H/AlN(0001), with the reaction site excluded from the H coverage, reaction Ga(CH3)3(g) + NH2* → NH(Ga(CH3)2)* + CH4(g) (exchange with a surface group; the two bonds swap partners) at a surface Al atom, 75% H coverage of the top-layer atoms, H bonded to a neighbouring Al, lateral cell area 1.00 nm² / r²SCAN+rVV10 (remark: the surface rearranged as it relaxed) / Bader atomic charge Q(N) of the reacting atom in the transition-state structure: -1.81 e / Bader atomic charge Q(H) of the reacting atom in the transition-state structure: 0.34 e / Bader atomic charge Q(Ga) of the reacting atom in the transition-state structure: 1.35 e / Bader atomic charge Q(C) of the reacting atom in the transition-state structure: -0.45 e
clean Mo(110), reaction [C6H17N2Si]* + Mo(MeCp)(CO)2(NO) → [C6H17N2Si]Mo(MeCp)(CO)(NO)* + CO (Mo(MeCp)(CO)2(NO) = dicarbonyl(methylcyclopentadienyl)(nitrosyl)molybdenum) at a full inhibitor layer of bis(dimethylamino)dimethylsilane (bound by SiMe2(NMe2)2 → SiC6H17N2* + ½ H2; 2.0 per nm²), lateral cell area: 1.54 nm² / r²SCAN+rVV10 (remark: an unconfirmed saddle) / Bader atomic charge of the N atom taking part in the reaction, at the transition state: -1.37 e / Bader atomic charge of the Mo atom taking part in the reaction, at the transition state: 1.59 e / Bader atomic charge of the C atom taking part in the reaction, at the transition state: 0.99 e